Calculated properties

AlSi5Sr4Zn2 (P-6m2), Hg_Zn center, 1 in every 6 substituted / DFT (r2SCAN) (remark: doubtful: the cells may differ in a second way, such as a distortion that only some of them made, so their differences needn't come from the stated change) / lattice constant a 4.228 Å / lattice parameter c 18.74 Å
ordered In0.25Ga0.75Te (P6_3mc), Hg_Ga center (site 3 of 3), 1 in every 18 substituted / r²SCAN+D3(BJ) / lattice constant a 4.148 Å / lattice parameter c 34.05 Å / average of the 4 shortest interatomic distances from the doping site 2.754 Å / volumetric strain based on volume per atom -0.067 %
N7Zr8 (C2/m) / DFT (r2SCAN) / lattice constant a 11.24 Å / b-axis length 6.499 Å / lattice parameter c 5.618 Å
ZrPt2Se3Te3 (Cm) / rVV10 / lattice constant a 6.802 Å / b-axis length 3.921 Å / lattice parameter c 17.21 Å / mass density 7.965 g cm⁻³ / average nearest-neighbor distance ⟨dNN⟩ 2.719 Å / average bond length from Pt to its 6 closest atoms 2.624 Å